Computed values

According to r²SCAN + spin-orbit coupling, Ni2IrGe in P4/mmm has a Ni orbital moment for magnetization along the c axis of 0.026 μ_B, a m_orb(Ni) for M ∥ [110] of 0.009 μ_B and a m_orb(Ir) for M ∥ [110] of 0.027 μ_B.

At the r2SCAN level, the 197Au Mössbauer resonance in orthorhombic La3AuGe3 in #44 shows a quadrupole splitting ΔEQ of Au of 3.22 mm/s, an EFG tensor eigenvalue Vzz for Au of 30.3 ×10²¹ V/m² and an Au quadrupolar asymmetry parameter ηQ of 0.13.

At the r2SCAN level, tetragonal Pd4Cu5Au in #123 shows an EFG tensor eigenvalue Vzz for Au of -6.82 ×10²¹ V/m², an Au quadrupolar asymmetry parameter ηQ of 0.00, a magnitude of the Au quadrupole coupling constant of 90.1 MHz and a max. NQR freq. (Au) of 45.1 MHz.

According to r²SCAN+rVV10 with HSE06 band edges, a film of HfSi(001) (Pnma) on Ge4As2Te7(0001) (R-3m) (remark: this method failed a lab check: a barrier's change between two metals on one substrate) has an n-type Schottky barrier height of 0.07 eV.